Simulation summary

HISS run on near-interfacial O_i defect in an a-ZrO2/a-Al2O3 stack, site in a-Al2O3 at 5.1 Å from interface no. 2, bound to 2 O in the +2 state and to 3 Al in the -2 state (remark: one site in one model; the defect moves or rebonds away from this site; its depth differs with its charge; the same calculation in HSE06 missed its lab check) finished: ε(+2/0) − E_VBM, a-ZrO2 = 1.56 eV